First-principles data

formula	case	functional	remark	result
gaseous SiEt2Cl	name: chlorodiethylsilicon	r2SCAN-D4//ωB97X-D3(BJ)	not checked against measurements	IP_vert 7.66 eV; AIE 6.61 eV; vertical EA 0.63 eV; vertical detachment energy of the anion 2.03 eV
gaseous YH2	name: yttrium dihydride	PBE0-D3(BJ)//ωB97X-D3(BJ)	not checked against measurements	IP_vert 6.29 eV; AIE 6.22 eV; vertical EA 0.73 eV; adiabatic EA 0.77 eV; vertical detachment energy of the anion 0.79 eV
gaseous MoH2Cl4	name: tetrachlorodihydridomolybdenum	CCSD(T)//ωB97X-D3(BJ)	not checked against measurements; the neutral has a lower form	IP_vert 10.25 eV; IP_ad (cation is a complex of weakly interacting fragments) 7.27 eV; vertical EA 3.39 eV; adiabatic EA (anion rearranges during geometry optimization) 4.00 eV
gaseous Se(NH2)2	name: diamidoselenium	r2SCAN-D4//ωB97X-D3(BJ)	not checked against measurements	IP_vert 8.75 eV; AIE 7.85 eV
gaseous ICl2	name: iodine dichloride	B2GP-PLYP-D3(BJ)//ωB97X-D3(BJ)	not checked against measurements	IP_vert 10.04 eV; AIE 8.98 eV; vertical EA 3.56 eV; adiabatic EA 4.46 eV; vertical detachment energy of the anion 4.50 eV
gaseous AlMe(SiMe3)	name: methyl(trimethylsilyl)aluminium	PBE0-D3(BJ)//ωB97X-D3(BJ)	not checked against measurements	IP_vert 6.50 eV; AIE 5.70 eV; vertical EA 0.52 eV; adiabatic EA 0.94 eV; vertical detachment energy of the anion 1.28 eV
gaseous SiH3(NC4H8)	name: (pyrrolidino)silane	CCSD(T)//ωB97X-D3(BJ)	not checked against measurements	IP_vert 8.50 eV; AIE 7.85 eV
gaseous RuEt	name: ethylruthenium	r2SCAN-D4//ωB97X-D3(BJ)	not checked against measurements; a species has a lower, rearranged form	IP_vert 7.26 eV; adiabatic IP (cation undergoes rearrangement) 6.75 eV; vertical EA 0.71 eV; adiabatic EA 0.73 eV
gaseous Pt(OAc)	name: (acetato)platinum	PBE0-D3(BJ)//ωB97X-D3(BJ)	not checked against measurements	IP_vert 8.50 eV; AIE 8.01 eV; vertical EA 1.48 eV; adiabatic EA (anion rearranges during geometry optimization) 2.07 eV; anion VDE (rearranged anion structure) 2.60 eV
gaseous CH2FCHF2	name: 1,1,2-trifluoroethane	CCSD(T)//ωB97X-D3(BJ)	-	IP_vert 12.93 eV; AIE 11.60 eV
gaseous SbO2Br	name: bromodioxoantimony	B2GP-PLYP-D3(BJ)//ωB97X-D3(BJ)	not checked against measurements	IP_vert 11.30 eV; AIE 10.77 eV; vertical EA 1.99 eV; adiabatic EA 3.30 eV; vertical detachment energy of the anion 4.70 eV
gaseous RhMe(CO)2	name: dicarbonyl(methyl)rhodium	PBE0-D3(BJ)//ωB97X-D3(BJ)	not checked against measurements	IP_vert 8.40 eV; AIE 7.88 eV; vertical EA 0.96 eV; adiabatic EA 1.36 eV; vertical detachment energy of the anion 1.79 eV